| Formula | System | Functional | Remark | XPS chemical shift of Hf 4f7/2 from the substrate component [eV] |
|---|---|---|---|---|
| hydroxylated (001) face of monoclinic-phase HfO₂ bearing 7.6 bridging OH groups per square nanometer | surface Hf atom (bonded to 6 O, and to O of the adsorbate; 1.1 Å below the adsorbate-free surface's top heavy atom) beside intact adsorbed H2O2, adsorbed at an areal density of 0.95/nm² | PBEsol ΔSCF on r²SCAN+rVV10 geometries | its lab check passed, but had no case like this; less sure for a transition metal in a compound | 0.01 |